Calculated properties

Compound; Space group; System; Method; Remark; Result
Hf₂NbO₈Ti; P1, #1; neutral hafnium vacancy defect (site 1 of 2), 36-site supercell; PBEsol; -; "D(E) averaged from about 0.4 eV below to about 0.4 eV above EF 0.048 states/eV per atom; spin polarization ratio near the Fermi energy -27.01 %; net magnetic moment of the simulation cell (spin only) 1 Bohr magnetons; max. atomic spin moment ms 0.516 Bohr magnetons"
ZrSe; P63/mmc; -; LDA; -; D(E) averaged from about 0.4 eV below to about 0.4 eV above EF 0.413 states/eV per atom
Al₅Ru₆Ta; Cmmm, #65; -; r2SCAN; -; D(E) averaged from about 0.4 eV below to about 0.4 eV above EF 0.597 states/eV per atom
Cu₄GaP₁₀; R3m, #160; neutral phosphorus vacancy defect (site 2 of 4), 30-site supercell; HSE06; -; D(E) averaged from about 0.4 eV below to about 0.4 eV above EF 0.196 states/eV per atom
AgIn₃Ti₄; Fmmm, #69; substitutional cadmium impurity at the indium site (next to 4 Ag and 8 Ti), 1 in every 12 substituted; HISS; -; D(E) averaged from about 0.4 eV below to about 0.4 eV above EF 0.627 states/eV per atom
CSc₃Si; Pm3̄m, #221; substitutional indium impurity at the silicon site, 1 in every 7 substituted; PBEsol; -; D(E) averaged from about 0.4 eV below to about 0.4 eV above EF 0.408 states/eV per atom
Ba2Sr2Cu; P4/mmm; neutral Cu vacancy, 30-atom cell; PBEsol; -; D(E) averaged from about 0.4 eV below to about 0.4 eV above EF 1.191 states/eV per atom
In3AsSb2; Cm; -; r2SCAN; -; D(E) averaged from about 0.4 eV below to about 0.4 eV above EF 0.322 states/eV per atom
NbRh; P4/mmm, #123; -; LDA (VWN)+SOC; -; D(E) averaged from about 0.4 eV below to about 0.4 eV above EF 0.861 states/eV per atom
AgCu₅Sn₂; Pmm2, #25; substitutional antimony impurity at the tin site (site 2 of 2), 25% Sb-doped; HSE03; -; D(E) averaged from about 0.4 eV below to about 0.4 eV above EF 0.201 states/eV per atom
PtRuScSn; I4̄m2, #119; neutral scandium on the tin site, 32-site supercell; MS1; -; D(E) averaged from about 0.4 eV below to about 0.4 eV above EF 0.285 states/eV per atom
HfInPt₄; P2₁/m, #11; neutral argon interstitial, 24-site supercell; HSE06; -; D(E) averaged from about 0.4 eV below to about 0.4 eV above EF 0.224 states/eV per atom
C₅Ta₃V₂; R3̄m, #166; -; r2SCAN; -; D(E) averaged from about 0.4 eV below to about 0.4 eV above EF 0.423 states/eV per atom
CaCuLaPd; F4̄3m, #216; -; OFR2; -; D(E) averaged from about 0.4 eV below to about 0.4 eV above EF 0.644 states/eV per atom
Al₆PtSr; P4/mmm, #123; neutral interstitial strontium, 32-site supercell; HSE03+SOC; -; D(E) averaged from about 0.4 eV below to about 0.4 eV above EF 0.250 states/eV per atom
AsFeMn; F4̄3m, #216; substitutional magnesium impurity at the manganese site, 1 in every 8 substituted; optB86b-vdW; doubtful; "D(E) averaged from about 0.4 eV below to about 0.4 eV above EF 0.842 states/eV per atom; spin polarization ratio near the Fermi energy 76.29 %; net magnetic moment of the simulation cell (spin only) 11 Bohr magnetons; max. atomic spin moment ms 2.874 Bohr magnetons"